DFT results

HSE predicts that B4SbP3 in P-43m has a calculated smallest direct gap of 1.642 eV.
GGA-PBEsol gives MnFeCo3Ni3 in P4mm (+1% uniaxial strain along [110]) a N(E) within ~0.2 eV of EF of 1.192 states/eV per atom, a spin polarisation in the vicinity of the Fermi level of -3.43 %, a largest local magnetic moment (spin contribution) of 2.645 μB, a strain energy Es of 0.820 meV/atom and a stress along the uniaxial loading direction (positive for tension) of 2.764 GPa.
r²SCAN gives a 2D form of TaW2S5Se a N(E) within ~0.2 eV of EF of 0.296 states/eV per atom.
HSE predicts that Mg2CdZn2O5 in R3m (-3% uniaxial strain along [0001]) has a calculated electronic band gap of 2.15 eV.